DFT results

## Gd2RuAl3 in P63/mmc
r2SCAN results
Gd 5d partial density of states at the Fermi level per eV per Gd atom: 0.75
Gd 4f partial density of states at the Fermi level per eV per Gd atom: 0.036
Ru 4d partial density of states at the Fermi level per eV per Ru atom: 0.45
Al 3p partial density of states at the Fermi level per eV per Al atom: 0.28

## triiron aluminide in I4/mmm
r2SCAN results
remark: metallic, and in good metals electrons carry most of the heat
bulk-to-shear modulus ratio: 2.66
longitudinal elastic wave velocity (v_l): 5.88 km/s
transverse acoustic velocity: 2.95 km/s
average sound speed v_avg: 3.30 km/s
Debye temperature: 428 K
minimum lattice thermal conductivity κ_min: 1.2 W/m·K